Calculated properties

## monoclinic HfO2, Nb-for-Hf substitution, charge -1, spin 1, about C1 symmetry, nucleus: Hf with 7 O at 2.06 to 2.25 Å, 3.38 Å from the atom with the most spin
r2SCAN on HSE06 geometries results
remark: hardly checked against measurements for such a metal; the isotropic part lacks core polarization
isotropic ¹⁷⁷Hf hyperfine coupling a: 2.99 MHz
axial ¹⁷⁷Hf hyperfine coupling b (A∥ = a + 2b): 0.23 MHz